Ga1 Nb1 O4(110) surface (I4$_{1}$md), 7.0 Å thick film / HSE06 / computed energy band gap 4.60 eV
In1 Pt4(001) surface (Imma), 6.9 Å thick film / HISS / computed energy band gap 0.00 eV
Al1 Mo4 Nb2 Ti1 (C2/m) / HSE06 / computed energy band gap 0.00 eV
Pd1 Ti2, (101)-oriented slab, roughly 12 Å in thickness, outermost Ti sites occupied by Hf / PBEsol / computed energy band gap 0.00 eV
Zr3Ti2Ag (P4/mmm), (101) surface, 11.9 Å film / r2SCAN / computed energy band gap 0.00 eV
TaNiGa (P-62m), (10-10) surface, 10.9 Å film / HSE06 / computed energy band gap 0.00 eV
Bi1 S1 Sc3 Se4 Te1 (Cm) / B3LYP / computed energy band gap 2.33 eV
Cd2 In2 O5(11$\bar{2}$0) surface (R3m), 3.5 Å thick film / HSE06 / computed energy band gap 2.22 eV
As1 Au1 N2 V4(11$\bar{2}$0) surface (P$\bar{6}$m2), 6.0 Å thick film / r²SCAN+SOC / computed energy band gap 0.00 eV
Br2 Li4 N1 Na1(11$\bar{2}$0) surface (R$\bar{3}$m), 7.6 Å thick film / PBEsol / computed energy band gap 1.22 eV
Al4 Co3 Ni2 Ru3(100) surface (P2/m), 12.1 Å thick film / HISS / computed energy band gap 0.00 eV
Cu3 In1 O2 (Cmce) / HSEsol / computed energy band gap 0.00 eV
Li2 O3 Ti1(010) surface (C2/c), 8.6 Å thick film / PBEsol / computed energy band gap 2.15 eV
Cu1 In2 Pd1 Sn4 (P2/m) / PBEsol / computed energy band gap 0.00 eV
CaIrGaAl (C2/m), (001) surface, 21.3 Å film / HSE06 / computed energy band gap 0.00 eV
Au1 Cl2 K1(11$\bar{2}$0) surface (P6$_{3}$/mmc), 5.0 Å thick film / WC / computed energy band gap 4.09 eV